DFT results

one O2 molecule on free-standing monolayer 1H-WSe2 with two Se vacancies, one in each face and as close as they can be, at the physisorption minimum by r2SCAN+rVV10 (remark: the molecule can also react with the sheet) -> COM distance from the sheet midplane 3.94 Å, in-plane radial distance r of the center of mass from the defect center 0.32 Å, acute angle between the molecule's axis and the sheet's normal 69 degrees, charge carried by the molecule according to Bader partitioning -0.05 e, shortest interatomic distance between the molecule's oxygen and the sheet's selenium 3.46 Å, shortest interatomic distance between the molecule's oxygen and the sheet's tungsten 3.96 Å
one H$_2$O molecule on freestanding O-doped porous monolayer h-BN (one N and the three adjacent atoms removed, O substituting for the 6 rim atoms), at the physisorption minimum by r2SCAN+rVV10 -> COM distance from the sheet midplane 1.79 Å, in-plane radial distance r of the center of mass from the defect center 0.36 Å, angle between the line from the molecule's O to the mean of its H and the normal that points away from the sheet 179 degrees, charge carried by the molecule according to Bader partitioning -0.01 e, shortest interatomic distance between the molecule's hydrogen and the sheet's oxygen 2.18 Å, longest O-H bond length in the molecule 0.968 Å